DFT results

Calculations on orthorhombic N3 W1 Y1 (Ama2) with DFT (r2SCAN) (remark: without LO-TO splitting) yield a highest zone-center phonon frequency of 954 cm⁻¹.